First-principles data

We ran TASK on oxygen-vacancy–fluorine complex near the interface of an amorphous La2O3 film on amorphous SiO2 (d_int = 2.4 Å (in a-La2O3, from interface #1)) (remark: one site in one model; the same calculation in HSE06 missed its lab check) and found that its trap energy E_T − E_V for the +1/0 transition, with respect to the a-La2O3 valence band is 3.83 eV.